First-principles data

formula	space group	theory	result
tetragonal Ba3Ca4Mg	P4/mmm, #123	r2SCAN	net moment 0.00 μB/atom
orthorhombic Al3Nb12Ti	Pmmm, #47	r2SCAN	volume 17.5 Å³/atom
monoclinic AgF5LiPd	C2/c, #15	r2SCAN	mean Bader charge (Li) 0.92 e; mean Bader charge (Ag) 0.83 e; mean Bader charge (Pd) 1.61 e; mean Bader charge (F) -0.67 e
monoclinic AuCsSSe2	C2/c, #15	r2SCAN+rVV10	volume 30.1 Å³/atom
GaCrS3	Pnma	r2SCAN	mean electron mass 3.80 m_e
monoclinic Bi2S8Sn3	C2/m, #12	HSE06	computed least direct gap 1.00 eV; computed band gap with spin-orbit coupling 0.48 eV; computed least direct gap with spin-orbit coupling 0.87 eV
tetragonal Ca2Ga2InRh5	P4/mbm, #127	r2SCAN	permittivity at 633 nm (ε1) -2.9; permittivity at 633 nm (ε2) 18
tetragonal MoPt2Ti	P4/mmm, #123	r2SCAN	states at the Fermi level 0.52 per eV per atom
monoclinic S4SbU	C2/m, #12	r2SCAN+rVV10	sizes of spin moments (with spin-orbit coupling, U) 1.09 μB
monoclinic C3H3NOS2	P2_1/c, #14	r2SCAN+rVV10	bulk over shear modulus 1.97; longitudinal sound speed 3.62 km/s; transverse sound speed 1.99 km/s; mean sound speed 2.22 km/s; Debye temperature 282 K; minimum lattice thermal conductivity 0.77 W/(m K)
triclinic C13H12ClN3O3S	P-1, #2	r2SCAN+rVV10	mean electron mass 6.30 m_e
Ba4GaSn	P-1	r2SCAN	log moment slope with log volume 0.03; hydrostatic bulk modulus 16.0 GPa